First-principles data

compound  symmetry  case  functional  remark  result  experiment
orthorhombic TlF3  Pnma, No. 62  -  r²SCAN+rVV10  -  calculated density 8.89 g/cc; cohesive energy (E_coh) 3.32 eV/atom  density = 8.65 g/cm³ (298 K)
monoclinic LiCd4Zn6InS12  P2/m, No. 10  -  r²SCAN+rVV10  -  shear modulus 22 GPa; Young's modulus 57 GPa  -
trigonal Ba7ThTa15MoO48  P3, No. 143  -  r²SCAN  -  heat of formation -3.21 eV/atom  -
tetragonal Cu2PoO4  I41/a, No. 88  -  r²SCAN+U  -  magnetization M 0.00 μ_B/atom  -
orthorhombic Ga3Te2Se  Cmcm, No. 63  -  r²SCAN+rVV10  -  volume per atom 28.4 Å3/atom  -
monoclinic ordered AgInTe1.5S0.5  C2, No. 5  -  HSE06  -  calculated direct gap Eg^dir 1.06 eV  -
tetragonal TiWO2(PO4)2  P4/n, No. 85  -  r²SCAN+U+rVV10  -  shear modulus 62 GPa; Young's modulus 141 GPa  -
trigonal In2(CN2)3  P321, No. 150  -  r²SCAN  -  B0 70 GPa  -
monoclinic CuScTi9O20(001)  C2/m, No. 12  on: cation  r²SCAN  -  CO adsorption energy at a metal or metalloid cation site -0.37 eV; H2O adsorption energy at a metal or metalloid cation site -0.87 eV; adsorption energy difference (CO minus H2O) at a metal or metalloid cation site 0.50 eV  -
tetragonal Sr15Mg16Si16  I4mm, No. 107  -  r²SCAN  -  shear modulus 31 GPa; Young's modulus 75 GPa  -
rhombohedral Fe6Ga(11-26)  R-3m, No. 166  -  r²SCAN  -  surface energy σ 2.41 J/m²  -
orthorhombic ZnGa5HfN7  C222, No. 21  -  r²SCAN  -  calculated band gap 2.48 eV  -
tetragonal RbScTe2(110)  I4/mcm, No. 140  -  r²SCAN+rVV10  -  surface energy σ 0.26 J/m²  -
Ta19C20  P4/m  -  r²SCAN  -  magnetization M 0.00 μ_B/atom  -
monoclinic Ca3Mg5F16  P21/c, No. 14  -  HSE06  -  calculated direct gap Eg^dir 9.12 eV  -
orthorhombic LaScSe3  Pnma, No. 62  -  r²SCAN+rVV10  -  heat of formation -2.19 eV/atom  -
orthorhombic Cs2RbAl2AsSe3  Pnma, No. 62  -  HSE06  -  calculated direct gap Eg^dir 2.66 eV; calculated E_gap with SO coupling 2.65 eV  -
monoclinic Al2(NH)(NH2)N  P21, No. 4  -  r²SCAN  -  magnetization M 0.00 μ_B/atom  -
Ba2ScInSnO3  P4/nmm  (203) surface  r²SCAN  -  surface energy σ 0.59 J/m²  -
orthorhombic WMo2Ni3Pd3(112)  Pmmn, No. 59  no spin  r²SCAN  -  work function φ 4.67 eV  -
monoclinic AgAuAl2O4  P2/m, No. 10  -  HSE06  -  calculated direct gap Eg^dir 2.74 eV; calculated E_gap with SO coupling 1.98 eV  -
LaMnTi2O6  P42/nmc  (201) surface  r²SCAN  -  surface energy σ 1.31 J/m²  -
monoclinic InGa2O3N  Cc, No. 9  -  HSE06  -  magnetization M 0.00 μ_B/atom  -
PdO2  Pnma  -  r²SCAN  -  B0 140 GPa  -
LiCu5Pt6O12  P2/m  (013) surface  r²SCAN  on (013), O next to Pt, H to O and Pt  H2O dissociation barrier relative to the adsorbed molecule at the r2SCAN level 0.23 eV; r2SCAN transition-state energy for H2O dissociation -1.15 eV  -
hexagonal Cm3O  P6322, No. 182  -  r²SCAN  -  shear modulus 32 GPa; Young's modulus 83 GPa  -
orthorhombic CaMg2Zr3N6  Fddd, No. 70  -  r²SCAN  -  heat of formation -1.62 eV/atom  -
triclinic Cu5AuGe5BO18  P1, No. 1  -  r²SCANh  -  volume per atom 16.2 Å3/atom  -
cubic ordered Mg0.75Cd0.25Se  P-43m, No. 215  -  r²SCAN  -  r2SCAN high-frequency relative permittivity 4.69  -
trigonal Ca10(AsO4)6(O2)  P-3, No. 147  -  r²SCAN  -  hole self-trapping energy 1.62 eV; self-trapped hole (STH) level above Ev 3.18 eV; energy level above the VBM of a hole self-trapped on O 3.18 eV  -
Ir2Sn4GeSi  P21  (100) surface, slab: large  RPBE  -  RPBE-calculated carbon adsorption energy ΔE_C* 3.93 eV; adsorption energy of CH3 calculated with the RPBE functional 0.79 eV; DFT-RPBE adsorption energy of atomic carbon minus that of CH3 3.14 eV  -
trigonal Y4As2Se3(0001)  P-3m1, No. 164  -  r²SCAN+rVV10  -  ionization potential 6.89 eV  -